Computed values

Formula, Symmetry, System, Functional, Remark, Result
TaPd6Bi, P4/mmm, -, SevenNet-0 (machine-learned potential), -, compression modulus 133 GPa
FeCo7, Fm-3m, -, LAK, -, magnetization M 1.95 μ_B/atom
Li4HF3, Pm-3m, -, DFT-HSE06, -, calculated band-gap energy 8.63 eV
NiWO4, P2/c, at 8 GPa, DFT-PBEsol, -, magnetization M 0.33 μ_B/atom
MoCo3, P-6m2, -, DFT-r2SCAN, -, "near-Fermi-level density of states (DOS, window half-width ≈ 0.2 eV) 0.961 states/eV per atom; avg. Fermi velocity vF 3.285 10⁵ m/s; spin polarisation of the electronic states near the Fermi level -45.14 %; highest spin magnetic moment among all atomic sites 1.935 μ_B"
CsRbAgAs, P2_1/m, -, DFT-r2SCAN, doubtful, effective mass of electrons 0.37 mₑ
C18H22P2O4, P-1, -, rVV10, -, volume 9.7 A^3/atom
Mg2Ta2O7, C2/m, -0.5% uniaxial strain along [100], DFT-r2SCAN, -, longest Mg–X distance (X = first-shell neighbor) 2.268 angstrom; mean transverse strain ε_trans 0.234 %
ordered In0.625Ga0.125Al0.25Sb, Cm, +1% biaxial strain in the (001) plane, DFT-PBEsol, -, "near-Fermi-level density of states (DOS, window half-width ≈ 0.4 eV) 0.387 states/eV per atom; avg. in-plane stress (+ = tension) 1.450 GPa"
BiTlF6, Fm-3m, "+2.4% uniaxial strain along [001], other dimensions held", DFT-r2SCAN, -, effective mass of electrons 0.43 mₑ
CS2, P42/mnm, +1.5% biaxial strain in the (001) plane, PET-OMAD-S+D3(BJ) (machine-learned potential), doubtful: it relaxed to a cell whose proportions differ from the given one's by over 8%, volume 24.3 A^3/atom
Ba2MnZn2As2O2, I4/mmm, spins alternating (110) planes, DFT-r2SCAN, -, magnetization M 0.00 μ_B/atom